Computed values

Within HISS, a 2D sheet of ZrTiSe2Te2 (Pm) (1 layer) (remark: doubtful) is found to have a density of electronic states g(E) within roughly 0.2 eV on either side of the Fermi level of 0.095 states/eV per atom.
the (110) Ta3WMo surface (C2/m) (8.6 Å film) was studied in DFT (PBEsol), where its density of electronic states g(E) within roughly 0.2 eV on either side of the Fermi level equals 0.848 states/eV per atom.
Within hybrid DFT (HSE06), the (10-11) beta-Po surface (13.1 Å film) is found to have a density of electronic states g(E) within roughly 0.2 eV on either side of the Fermi level of 0.403 states/eV per atom.
Within DFT (PBEsol), the (001) Mg8Rh2Au surface (C2/m) (12.4 Å film) (remark: doubtful) is found to have a density of electronic states g(E) within roughly 0.2 eV on either side of the Fermi level of 0.363 states/eV per atom.
K2AgNiBr6 (R-3) was studied in hybrid DFT (HSE06), where its density of electronic states g(E) within roughly 0.2 eV on either side of the Fermi level equals 0.123 states/eV per atom, its spin polarisation in the vicinity of the Fermi level equals 100 % and its maximum local spin moment equals 1.414 μB.
the (110) HfPd2Ag surface (P4/mmm) (12.0 Å film) was studied in N12, where its density of electronic states g(E) within roughly 0.2 eV on either side of the Fermi level equals 0.421 states/eV per atom.
The (100) surface of BaCu2Sb2 (P4/nmm) (6.9 Å film) was studied in DFT (PBEsol), where its density of electronic states g(E) within roughly 0.2 eV on either side of the Fermi level equals 0.432 states/eV per atom.
Within DFT (r2SCAN), a (10-10) surface slab of Zr2NiZn3 (about 9 Å thick (on the ordered crystal's own axes)) is found to have a density of electronic states g(E) within roughly 0.2 eV on either side of the Fermi level of 0.638 states/eV per atom, a spin polarisation in the vicinity of the Fermi level of 4.84 % and a maximum local spin moment of 0.751 μB.